Simulation summary

Formula; Symmetry; Case; Functional; Result
Mo1 S1 Te1; R3m; under biaxial strain of +2.4% in the (0001) plane, other dimensions fixed; PBE+D3(BJ); "average distance from each atom to its closest neighbor 2.536 Å; shortest S–neighbor distance in the first coordination shell 2.441 Å; distance from S to its farthest first-shell neighbor 2.441 Å"
Ge1 Te1; -; two-dimensional (2D) nanosheet; DFT (PBE); "average distance from each atom to its closest neighbor 2.732 Å; out-of-plane distance between the outermost atoms 3.038 Å; a-axis lattice constant 4.230 Å; unit cell dimension b 4.370 Å; average nearest-neighbor distance at the 3-coordinate Te site 2.825 Å"
Al3 O6 Y1; R3; uniaxial [0001] strain of +2.4%, laterally clamped; r2SCAN meta-GGA; "average distance from each atom to its closest neighbor 1.912 Å; shortest Al–neighbor distance in the first coordination shell 1.858 Å; distance from Al to its farthest first-shell neighbor 2.008 Å"
Ga2 In1 P3; P3m1; under biaxial strain of +1.5% in the (0001) plane, other dimensions fixed; DFT (PBEsol); "average distance from each atom to its closest neighbor 2.397 Å; shortest Ga–neighbor distance in the first coordination shell 2.357 Å; distance from Ga to its farthest first-shell neighbor 2.427 Å"
Ge1 Ni1 Ru1 Si1; P4mm; lattice parameters set to RuPtGeSi values; DFT (PBE); "average distance from each atom to its closest neighbor 2.569 Å; average nearest-neighbor distance at the 13-coordinate Ni site 2.798 Å"
O6 Pb1 Sr1 Ti2; Imm2; uniaxial [001] strain of +3%, laterally clamped; DFT (PBE); "average distance from each atom to its closest neighbor 2.001 Å; shortest Pb–neighbor distance in the first coordination shell 2.473 Å; distance from Pb to its farthest first-shell neighbor 3.416 Å"
In2AgSn; P4/mmm; on the lattice of In2CuSn; DFT (PBE); "average distance from each atom to its closest neighbor 3.036 Å; average nearest-neighbor distance at the 12-coordinate Ag site 3.057 Å"
MgZnO2; P3m1; +1% biaxial strain in the (0001) plane, other dimensions held; DFT (PBE); "average distance from each atom to its closest neighbor 2.010 Å; shortest Zn–neighbor distance in the first coordination shell 2.016 Å; distance from Zn to its farthest first-shell neighbor 2.033 Å"